Compound & Theory & Remark & log₁₀(k_−1/s⁻¹), reverse step, per site with θ = 1 for each reacting adsorbate, T = 300 °C \\
\hline
the reaction CH* → C* + H* on Ni/Si-terminated NiSi(111) & harmonic transition-state theory on rev-vdW-DF2 & this method missed its lab check on barriers; the surface itself rearranges & 2.1 \\
the reaction SiH2I2* → SiH2I* + I* on Mo(110) & harmonic transition-state theory on RPBE//rev-vdW-DF2 & it probably has a faster way to split; no saddle, as the path falls straight to the products; a reactant or product has no intact minimum; further bonds break past the saddle & 8.3 \\